DFT results

1. Ge2 Ir1 Ru1 in Pmc21: DFT-r2SCAN resistivity ρ at 300 K 59.4 micro-ohm cm
2. Ir2 Nb1 Ti3 in Cmmm: DFT-PBEsol resistivity ρ at 300 K 16.1 micro-ohm cm
3. Mo1 Ni1 Pt1 Ti1 in Pmmm: DFT-r2SCAN resistivity ρ at 300 K 15.2 micro-ohm cm
4. hcp Mg in P63/mmc, -2.4% uniaxial strain along [11-20]: DFT-r2SCAN resistivity ρ at 300 K 4.0 micro-ohm cm [expt.: unstrained Mg (P63/mmc): resistivity 4.46 μΩ cm (298 K, 99.80% pure)]
5. Ag1 Zn2 Zr3 in P4mm: DFT-PBEsol resistivity ρ at 300 K 43.1 micro-ohm cm
6. In1 Li2 Mg1 in Fm-3m: DFT-r2SCAN resistivity ρ at 300 K 8.9 micro-ohm cm
7. Pt1 Zn1 Zr6 in Pm-3: DFT-r2SCAN (remark: doubtful) resistivity ρ at 300 K 112.3 micro-ohm cm
8. Cu1 Ru2 Sc3 in P4/mmm: DFT-PBEsol resistivity ρ at 300 K 9.7 micro-ohm cm
9. Ge1 Ni2 Pt2 Si1 in P4mm: DFT-r2SCAN resistivity ρ at 300 K 10.6 micro-ohm cm
10. rutile RuO2, +1.8% shear strain between [110] and [001]: DFT-r2SCAN resistivity ρ at 300 K 32.4 micro-ohm cm [expt.: unstrained RuO2 (P42/mnm): resistivity 50 μΩ cm]
11. Ga1 Nb2 P1 in R-3m, on the lattice of Zr2GaP: DFT-r2SCAN resistivity ρ at 300 K 90.6 micro-ohm cm
12. Al2 Ti3 Zn1 in Cmmm: DFT-r2SCAN resistivity ρ at 300 K 25.6 micro-ohm cm
13. ZrIr2Li in P4/mmm, on the lattice of ZrIr2Zn: DFT-r2SCAN resistivity ρ at 300 K 22.9 micro-ohm cm
14. TiTa2Sb in P42/mmc, on the lattice of TiV2Sb: DFT-r2SCAN resistivity ρ at 300 K 61.2 micro-ohm cm
15. Co1 Mg5 in P4/mmm: DFT-r2SCAN resistivity ρ at 300 K 6.4 micro-ohm cm
16. Nb1 Sc1 Si4 Zr4 in P4/m: DFT-PBEsol resistivity ρ at 300 K 47.7 micro-ohm cm
17. Ca4Ni in Pm-3m: DFT-r2SCAN resistivity ρ at 300 K 11.6 micro-ohm cm
18. Cu2 Mg1 Sr1 in R3m, on the lattice of SrMgZn2: DFT-r2SCAN resistivity ρ at 300 K 13.9 micro-ohm cm
19. Al1 Pd6 Y1 in P4/mmm: DFT-r2SCAN resistivity ρ at 300 K 24.9 micro-ohm cm
20. Ag1 Y2 in P4/mmm, on the lattice of MgY2: DFT-r2SCAN resistivity ρ at 300 K 67.9 micro-ohm cm
21. Al3 Cu2 Ru1 in P-3m1: DFT-PBEsol resistivity ρ at 300 K 11.2 micro-ohm cm
22. Ge1 Si1 Ta4 in I422: DFT-r2SCAN resistivity ρ at 300 K 44.5 micro-ohm cm
23. Cd1 N1 Zr3 in Pmmm: DFT-PBEsol resistivity ρ at 300 K 37.3 micro-ohm cm
24. Ag1 B1 Pd2 in R3m: DFT-PBEsol resistivity ρ at 300 K 7.9 micro-ohm cm